Formula	Case	Functional	Remark	Energy of formation from the perovskites, 0.5 CaTiO3 + 0.5 NaNbO3 [meV per formula unit]
Na/Nb co-doped CaTiO3 perovskite (4 Na replacing Ca and 4 Nb replacing Ti per 8 f.u.)	single SQS, relaxed to zero stress	DFT-PBEsol	not checked against measurements; the perovskite cell's tilts and polarity may come from its cation order	46.7